Within DFT (PBEsol), the band of the rock of CH3 bonded to N (mixed with the antisymmetric N-C stretch of CH3 bonded to N; the 3rd highest in wavenumber of 3 such; 6 modes per cell) at the reacting site after the step O-H* + HfCp(NMe2)3 → O-Hf(NMe2)3* + CpH on α-cristobalite SiO2(101) with 4.9 single silanols per nm² (1.6 nm² cell) (remark: not checked against measurements; the product may have lower forms; rough, from few k-points) is found to have an infrared intensity per cell, sum of the two in-plane polarizations of 63 km/mol.